Calculated properties

Calculations on AlScTa2O8 (I-4, #82) with MACE-MPA-0 (machine-learned potential) yield a cell volume per atom of 10.5 A^3/atom.

With SevenNet-l3i5 (machine-learned potential), we obtain for InGaAl4P6 (C222, #21) (-1.5% uniaxial strain parallel to [010]) a cell volume per atom of 21.6 A^3/atom.